Computed values

[r2SCAN+rVV10] barium gold gallium nitride (Ba2AuGaN) in P21/m, monoclinic: color coordinate L* = 60, CIELAB a* = 5, CIE 1976 b* coordinate = -5, colour coordinate C* (CIELAB) = 7
[DFT (r2SCAN)] Sr-Mg-Pd compound Sr3Mg2Pd4 in C2/m, monoclinic: 400–700 nm absorption cross section per volume of a sphere in water in the small-particle limit = 33 μm²/μm³, 700–1350 nm absorption cross section per volume of a sphere in water in the small-particle limit = 7.6 μm²/μm³
[DFT (r2SCAN)] Hf4Cu2AsP in Pm: average interband ε₂ between 800 and 2500 nm = 22
[DFT (r2SCAN)] niobium cobalt arsenide (NbCoAs2) in Pnma, orthorhombic: ⟨V_Bader⟩(Nb) = 13.8 Å^3, ⟨V_Bader⟩(Co) = 11.4 Å^3, ⟨V_Bader⟩(As) = 18.0 Å^3
[r2SCAN+U] chromium tin fluoride (CrSnF4) in C2/c, monoclinic: m(Cr) = 3.13 μB
[r2SCAN shifted to the HSE06 gap] K3(O2)2Cl in Immm, orthorhombic: calculated optical absorption onset relative to Eg = 0.25 eV, photon energy at which the direct absorption coefficient reaches 10 μm⁻¹ = 2.45 eV, direct contribution to the absorption coefficient at 589 nm = 0.00 per μm, ideal solar cell efficiency for a 0.5 μm thick absorber with direct absorption only = 11.2 %
[DFT (r2SCAN)] HfTiRh in I4mm: formation enthalpy = -0.62 eV per atom
[DFT (r2SCAN)] CaZrAs2 in R3m: bare Drude plasma energy = 2.10 eV, lowest bare plasma energy over all polarisations = 1.99 eV, position of the lowest plasmon resonance = 16.43 eV, solar-weighted absorptance of an optically thick sample = 58 %, T_vis of a 10 nm film = 53 %, bandwidth of hyperbolic dispersion = 0.00 eV
[DFT (r2SCAN)] Zn-Ga compound Zn6Ga5 in C2/m, monoclinic: average net Bader charge per Zn atom = 0.00 e, average net Bader charge per Ga atom = 0.00 e
[r2SCAN+rVV10] copper magnesium indium telluride (CuMgInTe3) in Cm, monoclinic: occupied Te 5s band center relative to the valence band maximum = -11.38 eV, number of 5p electrons per tellurium atom in filled states = 4.8, occupied Te 5p band center relative to the valence band maximum = -2.90 eV
[DFT (r2SCAN)] cesium thulium molybdenum oxide (CsTmMo2O8) in P-3m1, trigonal: cell volume per atom = 20.9 Å³ per atom
[DFT (r2SCAN)] Y-Ag-Au compound Y2Ag2Au in I4/mmm, tetragonal: real part of the dielectric constant at a wavelength of 633 nm = -2.6, imaginary part of the dielectric function at 633 nm = 15
[DFT (r2SCAN)] Mg4MnTa3N8 in R-3m: Mn 3d partial density of states at the Fermi level per eV per Mn atom = 0.88, Ta 5d partial density of states at the Fermi level per eV per Ta atom = 0.69, N 2p partial density of states at the Fermi level per eV per N atom = 0.19
[r2SCAN+rVV10] Ac(OH)Br2 in P21/m: electron effective mass = 0.64 m_e
[r2SCAN+SOC] sodium thallium cerium selenide (NaTl3Ce2Se6) in C2/m, monoclinic: spin splitting of the valence band = 0.00 meV, valence-band spin-splitting strength αv = 0.00 eV Å, SOC-induced conduction-band spin splitting = 0.00 meV, spin-splitting coefficient αCB = 0.00 eV Å
[r2SCAN+U] Ba4MnTa3O12 in Im-3m: (Vxx − Vyy)/Vzz at the Ta site = 0.00, Ta NQCC (absolute value) = 3242 MHz, highest Ta NQR frequency = 695 MHz
[r2SCAN+rVV10] Cs-Ca-Bi compound CsCaBi in P4/nmm, tetragonal: calculated SOC-corrected minimum direct gap = 1.32 eV
[DFT (r2SCAN)] Ca-Au-Zn-Al compound CaAu2ZnAl2 in P-3m1, trigonal: electronic density of states N(EF) with SO coupling = 0.28 per eV per atom
[DFT (r2SCAN)] CaSe2O5 in Pbcn, orthorhombic: EFG Vzz (Ca) = 1.13 ×10²¹ V/m², (Vxx − Vyy)/Vzz at the Ca site = 0.48, Ca NQCC (absolute value) = 1.11 MHz, highest Ca NQR frequency = 0.233 MHz, EFG Vzz (Se) = -37.1 ×10²¹ V/m², (Vxx − Vyy)/Vzz at the Se site = 0.48
[r2SCAN+U] potassium chromium fluoride (KCrF3) in P4/mmm, tetragonal: energy above the hull (EAH) = 76 meV/atom, crystallographic density Dx = 3.39 g/cm³
[DFT (r2SCAN)] Mg-Pd-Pt-Zn compound MgPdPtZn in F-43m, cubic: average net Bader charge per Mg atom = 1.62 e, average net Bader charge per Pd atom = -0.71 e, average net Bader charge per Pt atom = -1.39 e, average net Bader charge per Zn atom = 0.48 e
[DFT (r2SCAN)] La-Zn-Ga compound LaZn4Ga2 in Cmmm, orthorhombic: average net Bader charge per La atom = 1.42 e, average net Bader charge per Zn atom = -0.10 e, average net Bader charge per Ga atom = -0.51 e
[DFT (r2SCAN)] Pd-Cu-Al compound Pd6Cu2Al in Fmmm, orthorhombic: formation enthalpy = -0.37 eV per atom
[r2SCAN+U] lithium zinc vanadium oxide (LiZn2V3O8) in C2/c, monoclinic: cell volume per atom = 10.2 Å³ per atom